Relaxed structures from a DFT study of interstitial O near the interface of amorphous SiO2 on amorphous InGaZnO4

They can include metastable forms and reference structures, such as a clean host or a free molecule. Learned potentials proposed many of the starting structures, and made any amorphous part.

A periodic cell (Ga40In40O301Si70Zn40, charge +1, net moment 1 μB), relaxed in HSE06:
491
Lattice="11 11 0 -11 11 0 0 0 26.3236" pbc="T T T"
O -4.142 4.557 0.028
Si -1.708 10.108 0.098
Si 9.276 10.095 0.084
O -6.293 10.33 0.056
O -3.397 9.999 0.174
O 7.583 9.975 0.188
O 4.65 10.325 0.172
O 9.707 11.573 0.378
O -4.307 12.907 0.393
O 6.653 12.904 0.397
O 1.56 7.482 0.511
O -1.253 11.568 0.459
O -6.371 14.769 0.544
O 4.599 14.801 0.523
O 1.544 18.504 0.536
Zn 0.435 5.814 0.562
Zn -2.188 13.166 0.583
Zn 8.798 13.174 0.561
Zn 0.42 16.831 0.568
O 2.136 2.503 0.719
Ga -4.762 11.173 0.708
Ga 6.238 11.161 0.721
O 2.082 13.523 0.666
O -8.929 10.442 0.816
O 1.965 10.422 0.754
In -5.602 5.832 0.916
In 5.401 5.801 0.912
O -1.466 6.039 1.016
O -1.475 17.078 1.025
O 6.688 7.439 1.118
O -4.314 7.464 1.098
O -1.015 9.054 1.146
O -1.028 20.083 1.171
Zn 2.993 3.88 1.949
In -2.356 7.6 1.909
Ga 0.893 8.776 1.863
Zn 2.968 14.924 1.876
In -2.363 18.64 1.943
Ga 0.905 19.778 1.899
In 1.771 12.03 2.108
O -1.969 3.217 2.17
O 1.038 4.753 2.181
In -9.133 12.027 2.194
O -1.94 14.22 2.184
O 1.032 15.776 2.186
O -4.977 10.824 2.477
O 6.045 10.86 2.514
Zn 4.543 9.438 2.619
O 4.316 5.415 2.658
Zn -6.427 9.433 2.714
O 4.297 16.473 2.653
Ga -0.336 3.642 2.843
O 2.632 8.512 2.82
O -8.341 8.508 2.856
Ga -0.33 14.666 2.884
O -0.078 7.537 3.078
O -10.297 10.303 3.125
O 0.676 10.319 3.118
O 5.999 13.962 3.142
O -0.112 18.552 3.104
O 3.418 10.986 3.174
O -5.007 13.88 3.195
O 0.397 2.033 3.303
O -7.525 10.971 3.339
O 3.106 13.573 3.292
O 0.488 13.101 3.405
O -7.894 13.559 3.424
Zn -3.145 13.537 3.49
Zn 7.825 13.51 3.452
Zn 3.595 7.009 3.645
O -2.836 8.612 3.656
O 8.106 8.632 3.727
Zn 3.632 18.04 3.745
Zn -3.609 10.354 3.841
In 4.916 12.32 3.757
Ga -5.448 15.549 3.799
Ga 5.541 15.614 3.787
O -3.976 5.7 3.888
Zn 0.773 5.956 3.86
O -3.975 16.649 3.948
Zn 0.767 16.974 3.867
In -5.989 12.239 3.99
O 5.099 8.209 4.108
Ga 2.204 9.928 4.123
Zn 7.227 10.348 4.052
O -5.889 8.266 4.249
Ga -8.803 9.898 4.17
O -2.441 11.873 4.252
O 8.434 11.87 4.332
O -0.675 4.575 4.473
O -0.683 15.605 4.499
In -0.407 0.644 4.629
In -0.364 11.653 4.669
Zn 6.791 7.422 4.821
Zn -4.176 7.472 4.844
In -1.05 8.243 4.783
In -1.086 19.233 4.822
O 2.395 6.183 4.901
O 2.356 17.227 4.936
Ga 2.478 13.298 5.011
Ga -8.46 13.239 5.156
In -2.607 5.029 5.346
O -4.855 10.941 5.257
O 5.675 10.927 5.292
O 1.817 11.591 5.348
O -9.282 11.605 5.375
O 4.764 15.786 5.446
In -2.61 16.009 5.434
O -6.241 15.63 5.457
O -3.705 14.211 5.594
O 7.248 14.263 5.61
O 2.66 9.05 5.668
O -8.396 9.064 5.724
O 4.29 13.157 5.656
O -0.361 20.881 5.735
O -2.415 7.033 5.832
O -0.355 9.875 5.752
Zn 4.798 9.107 5.879
O -6.756 12.929 5.886
O -2.422 18.033 5.935
Zn -5.961 9.364 5.955
O 0.179 7.051 6.091
O 1.846 14.622 6.131
O 1.859 3.61 6.226
Ga 3.13 5.023 6.245
O 0.143 18.103 6.17
O -0.851 1.94 6.269
Zn -0.124 3.749 6.294
O -0.879 12.911 6.301
Zn -0.128 14.713 6.316
Ga 3.108 16.041 6.257
In -3.077 12.297 6.356
In 8.026 12.451 6.421
Ga 1.874 7.577 6.498
Ga 1.859 18.584 6.525
Ga -5.375 14.547 6.731
Ga 5.572 14.601 6.691
O 6.148 7.901 6.828
O -4.771 8.01 6.944
Ga 4.667 11.792 6.885
O 8.142 10.454 7.026
In -9.064 10.533 7.234
O -1.579 4.856 7.267
In 2.014 10.545 7.264
O -1.546 15.829 7.312
O 2.967 6.411 7.418
O -2.784 10.537 7.395
Ga -0.987 6.684 7.503
O 4.294 10.106 7.544
O -6.769 10.18 7.547
O 2.92 17.411 7.456
Zn -0.921 9.883 7.626
Ga -6.52 11.999 7.615
O 6.058 12.781 7.585
O -4.887 12.863 7.596
Ga -1.027 17.69 7.556
Zn -1.023 20.926 7.572
O -4.45 4.971 7.659
Ga 7.422 8.91 7.679
O -4.405 15.929 7.677
O 3.969 14.961 7.834
Ga -3.455 8.896 7.86
O 3.018 12.261 7.912
O -7.017 14.911 7.888
O -8.285 12.289 8.137
O 1.599 8.66 8.153
O 1.581 19.683 8.227
Zn -0.616 1.752 8.326
O -1.769 8.18 8.268
Zn -0.634 12.714 8.326
Ga 2.385 3.047 8.445
Zn 5.699 6.62 8.368
Zn -5.293 6.685 8.37
O -10.746 11.049 8.435
O -2.524 13.241 8.427
O 8.482 13.323 8.362
Ga 2.481 13.919 8.395
O -1.88 19.216 8.366
Ga -3.048 4.112 8.527
O 0.362 11.063 8.46
Ga -3.039 15.034 8.609
O 0.557 3.319 8.708
O 0.64 14.277 8.68
O 0.336 6.199 8.797
O 0.302 17.242 8.852
In 2.295 6.977 9.385
O 6.826 9.258 9.383
Ga -4.225 12.51 9.392
Ga 6.629 12.543 9.364
In 2.289 17.984 9.412
O -6.649 7.64 9.499
O 4.37 7.628 9.463
O -4.155 9.158 9.563
In 4.68 9.627 9.604
O -6.001 11.736 9.648
Ga -0.177 15.674 9.639
Ga -0.217 4.708 9.68
In -6.254 9.631 9.653
Zn 4.772 15.156 9.738
Zn -6.195 15.047 9.8
O -4.389 14.328 9.928
O 6.547 14.36 9.85
O -2.021 15.835 9.939
O -2.072 4.82 9.96
Zn 0.926 9.649 10.009
Zn 0.965 20.636 9.991
O 5.197 11.557 10.231
O -7.912 14 10.239
O 3.143 13.95 10.197
O -4.667 6.199 10.411
O -4.62 17.236 10.446
O 3.542 5.537 10.513
In 8.568 8.966 10.528
O 7.849 11.929 10.609
O 3.507 16.542 10.566
O -8.112 10.09 10.74
O 2.811 10.126 10.681
O -0.706 10.351 10.828
O -3.364 11.718 10.798
O -0.754 21.169 10.764
In -2.667 9.707 10.892
In -7.833 12.104 10.983
O 1.395 7.963 11.082
In 3.175 12.088 11.074
O 1.433 18.973 11.146
Ga -3.047 5.9 11.206
Ga -3.047 16.736 11.242
O 0.578 4.949 11.313
Ga -6.196 6.725 11.312
Ga 4.801 6.703 11.302
O 0.567 15.92 11.32
O -1.245 13.468 11.449
O -1.116 2.498 11.534
Zn 2.452 4.289 11.542
Zn 2.398 15.212 11.503
In 7.874 13.848 11.591
O -1.92 18.169 11.598
Ga -0.521 0.749 11.746
O -1.961 7.276 11.674
Zn 6.671 10.992 11.726
O 1.253 1.324 11.935
Ga -0.399 11.874 11.86
In -3.273 13.585 11.852
O 1.29 12.576 12.009
O -6.222 8.449 12.094
O 4.643 8.394 12.089
O 7.337 9.245 12.261
O -5.303 13.448 12.321
In 0.161 6.85 12.358
O 5.972 13.393 12.39
In 0.229 17.837 12.41
O -3.395 4.681 12.544
Zn -0.458 14.816 12.604
O -3.403 15.569 12.593
Zn -0.105 3.723 12.718
In -8.251 8.903 12.741
In 2.673 8.84 12.759
O -3.404 9.462 12.81
O -7.353 12.024 13.048
O 4.567 5.688 13.058
O 3.639 12.405 13.082
O 4.61 16.668 13.066
O 2.416 4.193 13.43
O 2.176 6.849 13.412
O 5.678 10.946 13.379
O -1.047 11.004 13.419
O 10.049 11.062 13.392
O 2.245 17.863 13.431
Zn -2.475 19.15 13.399
Zn -2.442 7.903 13.539
Ga 5.707 9.05 13.526
Ga -5.21 9.171 13.548
Si -5.863 12.503 13.537
Si 5.202 12.504 13.545
O 2.47 15.189 13.45
O -0.586 19.401 13.627
O -0.68 5.405 13.664
O -0.545 8.352 13.706
O 1.403 10.12 13.746
O -5.031 11.106 13.687
O -0.768 16.481 13.654
Zn -3.059 11.151 13.835
Si 3.105 5.593 13.888
O -9.579 10.11 13.894
In -5.058 15.228 13.918
In 6.022 15.192 13.88
Si 3.172 16.608 13.907
In -9.217 12.36 14.003
O -2.751 13.057 14.023
In 1.9 13.115 14.025
O 8.387 13.256 14.148
O -0.138 13.688 14.148
Si -0.126 9.849 14.152
O 7.877 12.049 14.244
Si -0.182 20.88 14.155
O 0.03 2.593 14.284
O 6.881 7.908 14.438
O -4.273 7.773 14.459
O -6.882 9.207 14.536
O 4.107 9.08 14.59
O -5.818 13.514 14.767
O 5.347 13.452 14.81
Si -1.52 13.532 14.989
Si -1.272 2.548 15.204
Si -1.115 5.457 15.212
Si -1.206 16.43 15.217
O -2.256 6.612 15.389
O -4.614 16.432 15.444
O -4.539 5.271 15.494
O 3.456 5.625 15.469
O -1.903 15.008 15.541
O 3.495 16.615 15.488
O -2.245 17.633 15.54
Si -3.898 6.697 15.632
Si -3.873 17.799 15.647
O -1.705 4.018 15.679
O -0.604 10.001 15.71
O -0.666 20.964 15.707
O -8.82 12.786 15.909
O 2.144 13.02 15.986
O 0.155 5.75 16.138
Si -6.871 9.627 16.119
Si 4.117 9.675 16.11
O 0.123 16.597 16.106
O 5.443 10.599 16.235
O -1.241 12.524 16.215
O -1.23 1.462 16.349
O -5.585 10.585 16.302
O 2.8 10.521 16.472
O -3.073 10.762 16.464
O -8.19 10.376 16.644
Si 9.518 10.899 16.738
Si -1.462 10.986 16.658
O 7.936 10.66 16.751
Si 3.65 5.124 16.998
O -6.564 14.733 17.046
O 4.43 14.699 17.038
Si 3.657 16.095 17.022
O -4.21 7.3 17.092
O 6.702 7.454 17.057
O -6.626 8.361 17.065
Si 2.507 11.985 17.132
O 4.277 8.515 17.209
Si -8.459 11.902 17.177
Si -4.453 11.18 17.262
Si 6.509 11.155 17.311
O -4.64 12.779 17.418
O 6.341 12.761 17.442
Si 0.642 5.517 17.649
O 2.162 15.975 17.646
Si 0.629 16.485 17.624
O 2.165 4.99 17.652
O 4.535 6.11 17.934
Si -5.614 7.424 17.892
Si 5.323 7.509 17.907
Si -6 13.527 17.933
Si 4.985 13.505 17.948
O -7.147 12.397 17.999
O 3.809 12.4 18.015
O 4.558 17.049 17.979
O 10.088 10.648 18.22
O -1.049 10.732 18.185
O 1.297 11.88 18.194
O 0.532 6.981 18.33
O -9.636 11.921 18.278
O 0.549 17.977 18.256
O -0.327 4.488 18.451
O -0.348 15.506 18.472
O -4.494 10.513 18.735
O 6.309 10.545 18.794
Si -0.038 11.676 19.038
Si 0.003 0.67 19.075
O -0.87 2.021 19.254
O -5.18 8.044 19.331
O -0.87 13.04 19.271
O 5.771 8.044 19.38
O -5.646 14.107 19.41
O 5.335 14.096 19.419
O 2.582 19.086 19.569
Si -0.608 3.531 19.727
O 2.546 8.058 19.666
Si -0.629 14.55 19.742
Si 1.128 18.383 19.694
Si 1.09 7.361 19.778
Si -5.112 9.578 19.892
Si 5.815 9.572 19.961
O -6.655 9.911 20.271
O 3.134 4.088 20.43
O 4.292 9.888 20.411
O 0.109 8.392 20.54
O 0.33 11.013 20.451
O -10.672 11.05 20.521
O 3.122 15.054 20.469
O 0.16 19.415 20.473
O -1.853 4.07 20.634
O 1.245 6.005 20.628
O -1.893 15.064 20.636
O 1.301 17.036 20.555
O 0.689 3.47 20.681
O 0.66 14.517 20.705
Si 4.7 14.847 20.676
Si -6.294 14.857 20.663
Si -7.671 8.792 20.825
O 5.32 5.341 20.904
Si 3.279 8.76 20.93
O 5.306 16.337 20.886
Si 1.765 4.567 21.107
Si 1.758 15.601 21.102
O -4.299 9.773 21.264
O 6.688 9.773 21.297
Si 0.628 20.709 21.345
Si 0.587 9.715 21.355
O -6.956 7.625 21.702
O -8.801 9.54 21.703
O 3.992 7.582 21.793
O 2.136 9.515 21.784
O -6.077 13.985 22.005
O 4.948 13.987 22.019
Si -5.985 6.393 22.069
Si 5.01 6.373 22.105
Si -2.174 3.979 22.215
Si -2.214 14.953 22.215
O -4.545 6.982 22.449
O 6.433 7.005 22.483
O -3.495 14.019 22.485
O 7.53 14.067 22.49
O 1.925 4.692 22.702
O -0.216 9.876 22.722
O 1.885 15.774 22.697
O -0.153 20.772 22.739
O -2.126 8.077 22.838
Si -4.281 10.371 22.783
Si 6.758 10.382 22.806
O -2.113 19.034 22.824
O -2.445 5.444 22.893
O -4.973 11.828 22.872
O 6.104 11.855 22.909
O -2.501 16.411 22.897
O -0.861 3.438 22.986
Si -4.92 13.425 22.973
Si 6.117 13.453 22.985
O -0.894 14.431 22.984
O -2.708 10.635 23.104
O 8.349 10.601 23.077
Si -3.137 6.882 23.185
Si -3.146 17.865 23.188
O 4.352 16.566 23.325
O 4.385 5.51 23.355
Si -1.603 9.511 23.406
Si 9.432 9.459 23.399
Si 2.926 5.03 23.903
O -4.933 9.379 23.855
O 6.093 9.428 23.909
Si 2.908 16.06 23.892
O -5.229 13.897 24.497
O 5.791 13.94 24.501
Si -0.479 14.46 24.547
Si -0.469 3.47 24.557
O 2.385 6.32 24.739
O 2.946 14.666 24.737
O 0.689 2.379 24.831
O 2.949 3.67 24.793
O -3.398 6.891 24.798
O 0.688 13.367 24.768
O 2.372 17.316 24.783
O -3.384 17.886 24.805
O -1.339 9.457 24.989
O -1.357 20.4 24.992
O -8.198 9.082 25.084
O 2.835 9.071 25.075
O -8.079 11.909 25.112
O 2.931 11.904 25.114
O -0.142 4.957 25.157
O -0.149 15.947 25.161
O -1.905 3.21 25.307
O -1.898 14.193 25.322
Si 2.2 2.36 25.424
Si 2.193 13.36 25.375
In -4.782 8.445 25.618
In 6.245 8.405 25.622
In -2.318 5.283 25.668
Si 2.762 7.563 25.706
In -2.306 16.278 25.688
Si 2.748 18.58 25.727
Si -7.887 10.477 25.894
Si 3.086 10.466 25.9
Si -5.072 14.221 26.068
Si 5.915 14.24 26.079
O -6.692 7.314 26.201
O 4.321 7.289 26.192
O -4.14 15.553 26.314

A periodic cell (Ga40In40O301Si70Zn40), relaxed in HSE06:
491
Lattice="11 11 0 -11 11 0 0 0 26.3236" pbc="T T T"
O -4.147 4.564 0.012
O -6.267 10.333 0.025
O 4.735 10.334 0.021
Si -1.713 10.087 0.091
Si 9.289 10.09 0.097
O -3.404 9.976 0.17
O 7.599 9.979 0.174
O -1.274 11.56 0.402
O 9.728 11.563 0.409
O -4.312 12.912 0.408
O 6.689 12.908 0.405
O 1.544 7.499 0.524
O 1.533 18.507 0.538
Zn 0.422 5.814 0.597
Zn -2.181 13.163 0.594
Zn 8.82 13.165 0.592
O -6.38 14.777 0.564
O 4.619 14.775 0.555
Zn 0.415 16.813 0.591
O 2.146 2.504 0.719
Ga -4.747 11.171 0.715
Ga 6.253 11.169 0.718
O 2.144 13.5 0.718
O -8.889 10.458 0.813
O 2.115 10.45 0.813
In -5.623 5.814 0.924
In 5.378 5.814 0.924
O -1.482 6.055 1.01
O -1.49 17.058 0.997
O -4.367 7.47 1.12
O 6.632 7.47 1.125
O -1.024 9.056 1.164
O -1.029 20.06 1.174
In -2.395 7.614 1.877
Ga 0.932 8.729 1.919
In -2.397 18.61 1.88
Ga 0.92 19.733 1.921
Zn 2.99 3.878 1.975
Zn 2.987 14.874 1.971
O -1.954 3.229 2.182
O 1.046 4.737 2.188
In -9.098 12.015 2.198
In 1.904 12.008 2.199
O -1.953 14.228 2.183
O 1.043 15.735 2.183
O -4.952 10.786 2.476
O 6.045 10.782 2.479
O 4.319 5.415 2.684
Zn -6.384 9.39 2.726
Zn 4.615 9.384 2.738
O 4.318 16.409 2.68
O -8.277 8.473 2.838
O 2.723 8.468 2.846
Ga -0.314 3.611 2.863
Ga -0.312 14.606 2.862
O -0.019 7.491 3.09
O -10.255 10.258 3.125
O 0.748 10.256 3.123
O -0.029 18.49 3.088
O -5.007 13.843 3.19
O 5.994 13.834 3.187
O 0.435 2.007 3.307
O -7.489 10.945 3.337
O 3.509 10.939 3.348
O 0.439 13.004 3.309
O -7.881 13.537 3.434
O 3.123 13.531 3.432
Zn -3.143 13.503 3.48
Zn 7.859 13.498 3.479
O -2.833 8.557 3.658
O 8.162 8.553 3.663
Zn 3.663 6.997 3.765
Zn -3.584 10.308 3.848
Ga -5.445 15.513 3.799
Ga 5.554 15.506 3.793
Zn 3.664 18 3.751
O -3.982 5.607 3.925
Zn 0.808 5.906 3.902
Zn 7.413 10.304 3.853
O -3.981 16.615 3.929
Zn 0.801 16.907 3.894
In -5.963 12.204 4.009
In 5.039 12.197 4.011
Ga -8.756 9.859 4.155
Ga 2.238 9.854 4.166
O -2.441 11.844 4.238
O 8.558 11.84 4.241
O -5.852 8.214 4.261
O 5.143 8.214 4.276
O -0.639 4.526 4.497
O -0.637 15.523 4.496
In -0.359 0.618 4.649
In -0.36 11.615 4.649
In -1.042 8.162 4.777
In -1.044 19.169 4.775
O 2.421 6.134 4.948
Zn -4.153 7.395 4.85
Zn 6.844 7.396 4.865
O 2.421 17.131 4.928
Ga -8.44 13.204 5.169
Ga 2.562 13.194 5.166
O -4.83 10.894 5.262
O 6.168 10.888 5.268
In -2.584 4.944 5.379
O -9.256 11.558 5.388
O 1.742 11.553 5.394
In -2.578 15.949 5.375
O -6.231 15.581 5.463
O 4.77 15.571 5.456
O -3.687 14.173 5.584
O 7.308 14.162 5.586
O -8.358 9.013 5.698
O 2.628 9.009 5.715
O -0.441 9.836 5.715
O -0.445 20.841 5.718
O -2.404 6.954 5.822
O -2.397 17.958 5.832
O -6.743 12.879 5.893
O 4.261 12.875 5.897
Zn -5.926 9.314 5.962
Zn 5.071 9.312 5.98
O 0.196 7.013 6.11
O 0.199 18.016 6.094
O 1.874 14.554 6.244
O -0.879 1.862 6.303
O 1.873 3.56 6.252
Zn -0.119 3.657 6.323
Ga 3.156 4.973 6.297
O -0.884 12.859 6.302
Zn -0.12 14.651 6.324
Ga 3.154 15.967 6.273
In -3.061 12.257 6.354
In 7.943 12.251 6.357
Ga 1.899 7.522 6.527
Ga 1.904 18.526 6.502
Ga -5.339 14.535 6.742
Ga 5.653 14.512 6.736
O 6.245 7.947 6.966
O -4.751 7.952 6.957
In -8.988 10.483 7.243
O -1.539 4.784 7.283
In 2.007 10.477 7.255
O -1.536 15.786 7.283
O -2.808 10.513 7.442
O 3.017 17.376 7.424
O 3.003 6.376 7.458
Ga -0.967 6.617 7.517
O -6.734 10.155 7.543
O 8.184 10.51 7.451
Ga -0.967 17.625 7.503
Zn -0.943 9.823 7.593
O 4.26 10.141 7.566
Ga -6.483 11.979 7.631
Ga 4.515 11.961 7.637
O 6.139 12.83 7.599
O -4.858 12.85 7.59
Zn -0.948 20.829 7.594
O -4.396 4.893 7.678
O -4.394 15.916 7.68
Ga -3.447 8.847 7.878
Ga 7.545 8.844 7.891
O -6.996 14.89 7.899
O 4 14.879 7.894
O 1.599 8.616 8.193
O -8.244 12.258 8.161
O 2.756 12.25 8.162
O 1.613 19.613 8.162
Zn -0.618 1.654 8.332
O -1.762 8.121 8.254
Zn -0.629 12.649 8.332
O -1.761 19.124 8.261
Zn -5.263 6.609 8.375
Zn 5.716 6.627 8.402
O -10.669 10.976 8.443
O 0.326 10.977 8.448
O -2.504 13.229 8.44
O 8.499 13.216 8.435
Ga 2.414 3.012 8.468
Ga 2.407 14.004 8.457
Ga -3.019 4.015 8.603
Ga -3.018 15.032 8.598
O 0.582 3.246 8.748
O 0.576 14.243 8.728
O 0.381 6.152 8.794
O 0.388 17.149 8.77
In 2.307 6.963 9.414
Ga -4.183 12.494 9.392
Ga 6.826 12.466 9.39
In 2.336 17.947 9.367
O -6.602 7.617 9.485
O 4.369 7.633 9.513
O -4.126 9.122 9.584
O 6.867 9.103 9.599
O -5.947 11.713 9.65
Ga -0.199 15.668 9.641
Ga -0.191 4.667 9.67
In -6.217 9.611 9.651
In 4.771 9.611 9.712
O 5.043 11.702 9.671
Zn -6.155 15.088 9.832
Zn 4.848 15.056 9.809
O -2.024 4.857 9.93
O -4.359 14.31 9.925
O 6.64 14.282 9.927
O -2.03 15.883 9.927
Zn 0.934 9.629 9.991
Zn 0.95 20.626 9.967
O 3.137 13.994 10.248
O -7.845 14.002 10.251
O -4.643 6.114 10.421
O -4.687 17.129 10.44
O 3.512 5.552 10.581
O 3.542 16.533 10.552
O -8.085 10.102 10.679
O 2.874 10.111 10.746
O -3.321 11.731 10.824
O 7.69 11.69 10.811
In -2.647 9.713 10.89
In 8.384 9.659 10.888
O -0.681 10.337 10.854
O -0.656 21.332 10.86
In -7.813 12.098 11.003
In 3.195 12.103 11.013
O 1.434 18.959 11.031
O 1.401 7.982 11.109
Ga -3.023 5.797 11.232
Ga -3.044 16.836 11.218
O 0.557 4.948 11.337
Ga -6.158 6.696 11.293
Ga 4.801 6.731 11.329
O 0.567 15.94 11.303
O -1.204 2.472 11.449
O -1.195 13.487 11.439
Zn 2.391 4.258 11.526
Zn 2.407 15.27 11.516
O -1.972 7.218 11.697
O -1.992 18.264 11.667
In 7.768 13.606 11.812
In -3.222 13.657 11.805
Ga -0.348 0.881 11.851
Ga -0.384 11.875 11.859
O 1.331 1.625 11.969
O -6.169 8.439 12.046
O 1.319 12.557 11.993
O 4.77 8.485 12.079
In 0.167 17.869 12.285
In 0.159 6.877 12.375
O 5.762 13.447 12.359
O -5.23 13.506 12.357
Zn -0.413 3.804 12.627
O -3.369 4.582 12.577
In -8.196 8.818 12.614
Zn -0.392 14.816 12.615
O -3.36 15.63 12.576
In 2.71 8.912 12.734
O -3.397 9.467 12.802
O 7.625 9.465 12.806
O 4.603 5.712 13.084
O 3.659 12.092 13.081
O -7.342 12.156 13.062
O 4.608 16.678 13.07
O 2.235 17.819 13.312
O 2.22 6.853 13.395
O -1.05 11.02 13.421
O 10.069 11.016 13.448
O 2.5 15.141 13.449
O 2.499 4.172 13.461
Zn -2.458 7.879 13.528
Ga -5.195 9.173 13.531
Ga 5.766 9.203 13.545
O -9.47 10.129 13.474
Si -5.83 12.541 13.541
Si 5.169 12.504 13.563
O -0.702 16.483 13.639
Zn -2.416 18.919 13.559
O -0.493 19.373 13.592
O -0.741 5.451 13.669
O -0.574 8.359 13.728
O -5.034 11.124 13.651
O 5.994 11.105 13.71
Zn 8.012 11.131 13.745
Zn -3.062 11.19 13.75
O 1.381 10.116 13.772
Si 3.155 5.623 13.904
In -4.993 15.227 13.897
In 5.996 15.2 13.892
Si 3.151 16.6 13.875
In 1.97 2.082 13.99
In 1.945 13.029 13.985
O 8.288 13.02 13.996
O -2.738 13.086 13.996
Si 0.06 20.829 13.993
O -0.108 13.668 14.148
O -0.091 2.646 14.157
Si -0.149 9.856 14.168
O -4.266 7.753 14.419
O 6.667 7.817 14.435
O -6.851 9.179 14.505
O 4.071 9.251 14.526
O -5.825 13.541 14.783
O 5.156 13.529 14.782
Si -1.48 2.465 14.974
Si -1.503 13.537 14.968
Si -1.219 5.381 15.21
Si -1.228 16.449 15.163
O -2.337 17.646 15.336
O -4.649 5.298 15.521
O 3.443 5.645 15.494
O -2.317 6.564 15.46
O -1.89 15.021 15.51
O -4.631 16.337 15.518
O 3.383 16.686 15.472
O -1.866 3.938 15.551
Si -3.958 6.703 15.637
Si -3.978 17.76 15.62
O -0.636 10.019 15.723
O 0.079 20.886 15.659
O 9.641 9.706 15.83
O -8.872 13.017 15.964
O 2.109 12.967 15.951
O 0.069 5.629 16.135
Si -6.901 9.691 16.054
Si 4.005 9.71 16.093
O -1.25 1.411 16.18
O -1.267 12.543 16.216
O 0 16.719 16.155
O -5.597 10.616 16.267
O 5.24 10.718 16.328
O -8.218 10.522 16.445
O -3.102 10.783 16.483
O 2.667 10.469 16.572
O 7.708 10.905 16.696
Si -1.497 11.008 16.663
Si 9.296 10.999 16.8
Si 3.621 5.137 17.025
Si 3.531 16.186 17.008
O -4.325 7.382 17.053
O 6.699 7.405 17.065
O -6.742 8.485 17.102
O 4.26 8.464 17.072
Si -8.517 11.984 17.113
O -6.594 14.75 17.083
O 4.252 14.768 17.053
Si 2.416 11.981 17.15
Si -4.487 11.198 17.258
Si 6.304 11.314 17.357
O -4.685 12.793 17.43
O 6.187 12.911 17.455
Si 0.599 5.512 17.638
O 2.126 4.991 17.653
O 2.047 16.068 17.656
Si 0.51 16.553 17.66
Si -5.718 7.505 17.87
Si 5.295 7.524 17.87
O 4.449 17.134 17.949
O 4.494 6.133 17.965
O -7.213 12.41 17.996
O 3.697 12.441 18.049
Si -6.047 13.526 17.951
Si 4.819 13.603 17.975
O -1.106 10.76 18.2
O 9.914 10.752 18.25
O -9.717 11.88 18.191
O 1.196 11.967 18.202
O 0.537 7.005 18.269
O 0.428 18.022 18.338
O -0.379 4.553 18.503
O -0.442 15.533 18.489
O -4.555 10.533 18.732
O 6.232 10.68 18.836
Si -0.051 0.717 19.046
Si -0.118 11.713 19.064
O -0.89 2.084 19.242
O -5.258 8.074 19.323
O 5.726 8.136 19.316
O -0.966 13.064 19.325
O -5.686 14.08 19.437
O 5.212 14.167 19.437
O 2.541 8.09 19.635
O 2.512 19.097 19.62
Si 1.086 7.384 19.724
Si -0.647 3.58 19.76
Si -0.702 14.582 19.768
Si 1.048 18.415 19.76
Si -5.171 9.603 19.892
Si 5.77 9.637 19.957
O -6.711 9.944 20.282
O 3.103 4.075 20.446
O 4.254 9.926 20.441
O 0.09 8.406 20.48
O 0.286 11.03 20.46
O -10.696 11.097 20.484
O 3.053 15.119 20.533
O 0.095 19.47 20.521
O 1.249 6.033 20.582
O 1.205 17.076 20.638
O 0.649 3.511 20.712
O -1.897 4.09 20.674
O 0.604 14.541 20.706
Si -6.325 14.85 20.682
Si 4.629 14.905 20.719
O -1.938 15.118 20.689
O 5.286 5.338 20.901
Si -7.724 8.829 20.852
Si 3.254 8.77 20.924
O 5.25 16.39 20.896
Si 1.744 4.6 21.108
Si 1.675 15.632 21.154
Si 0.55 9.712 21.334
O -4.346 9.786 21.26
O 6.676 9.792 21.275
Si 0.584 20.778 21.352
O -6.997 7.677 21.74
O -8.849 9.597 21.721
O 3.989 7.593 21.768
O 2.095 9.501 21.774
O -6.098 13.996 22.033
O 4.92 14.027 22.041
Si -6.04 6.43 22.092
Si 4.999 6.38 22.1
Si -2.209 3.97 22.255
Si -2.23 14.974 22.272
O -4.59 6.983 22.486
O 6.442 6.985 22.452
O -3.517 14.048 22.53
O 7.508 14.037 22.511
O 1.904 4.752 22.699
O -0.251 9.839 22.704
O -0.207 20.874 22.735
O -2.158 8.049 22.834
Si -4.307 10.37 22.785
Si 6.715 10.383 22.796
O 1.801 15.759 22.752
O -2.125 19.059 22.839
O -4.976 11.837 22.881
O 6.039 11.85 22.886
O -0.882 3.442 23.008
O -2.506 5.422 22.958
Si -4.941 13.433 23
Si 6.079 13.447 22.996
O -0.902 14.428 23.008
O -2.498 16.426 22.994
O -2.73 10.609 23.103
O 8.295 10.619 23.107
Si -3.183 6.878 23.219
Si -3.165 17.897 23.219
O 4.286 16.578 23.321
O 4.368 5.54 23.36
Si -1.629 9.48 23.407
Si 9.402 9.494 23.412
Si 2.905 5.063 23.909
O -4.962 9.377 23.852
O 6.057 9.386 23.857
Si 2.854 16.072 23.918
O -5.258 13.891 24.523
O 5.769 13.915 24.518
Si -0.47 3.467 24.576
Si -0.477 14.461 24.574
O 2.357 6.349 24.742
O 0.695 2.381 24.83
O 2.934 3.696 24.788
O -3.424 6.911 24.831
O 0.692 13.378 24.828
O 2.93 14.697 24.783
O 2.329 17.348 24.776
O -3.425 17.933 24.828
O -1.351 9.416 24.986
O -1.338 20.421 24.994
O -8.193 9.093 25.083
O 2.813 9.093 25.076
O -8.061 11.927 25.101
O 2.938 11.926 25.101
O -0.144 4.956 25.174
O -0.15 15.95 25.171
O -1.9 3.2 25.33
O -1.904 14.197 25.333
Si 2.208 2.372 25.426
Si 2.205 13.371 25.424
In -4.829 8.457 25.631
In 6.173 8.46 25.635
In -2.327 16.284 25.65
In -2.321 5.281 25.666
Si 2.74 7.588 25.714
Si 2.731 18.593 25.73
Si -7.867 10.492 25.884
Si 3.135 10.49 25.881
Si -5.081 14.227 26.091
Si 5.925 14.229 26.093
O -6.713 7.297 26.197
O 4.293 7.297 26.192
O -4.157 15.568 26.311
